Crystal, Symmetry, System, Theory, Remark, Result
W6PCl17, Imm2, "neutral Cl vacancy (site 3 of 8), 24-atom cell", r2SCAN, -, net spin magnetic moment per cell 1 μB; maximum local spin moment 0.270 μB
W2As3, C2/m, -, HSE03, -, "near-Fermi-level density of states (DOS, window half-width ≈ 0.4 eV) 0.289 states/eV per atom"
RuTlF6(11-20) slab, "R-3m, No. 166", 3.9 Å thick film, r²SCAN+SOC, doubtful: it includes the strain energy of another functional's geometry, surface energy 0.11 J/m2
SnNi2Se2S, C2/m, -, HSE06, doubtful: it relaxed to a cell whose proportions differ from the given one's by over 8%, formation energy from the elements -0.39 eV/atom